DFT results

Within PET-OMAD-S (machine-learned potential), CGe4Si5 (#119) is found to have a polycrystalline shear modulus in the Voigt-Reuss-Hill approximation of 53.03 GPa, a polycrystalline Young's modulus (Hill) of 133.4 GPa, an elastic stiffness c11 of 169.5 GPa, an elastic stiffness c12 of 43.10 GPa, an elastic stiffness c13 of 63.60 GPa and an elastic stiffness c33 of 146.9 GPa.